With hybrid DFT (HSE06), we obtain for the monoclinic Hf2Ta3 (001) surface (C2/m) (8.7 Å thin film) a calculated bandgap energy of 0.00 eV. With DFT-PBEsol, we obtain for the (101) surface of Sr4Mg5La (P4/mmm) (12.0 Å film) a calculated bandgap energy of 0.00 eV.